Simulation summary

When hexagonal C₂Mg₂NbZr₃ (No. 187) is calculated with OFR2 (remark: doubtful: it includes the strain energy of another functional's geometry), the ΔE relative to the P3m1 ordered structure (17% unlike pairs) is -6.862 meV/atom.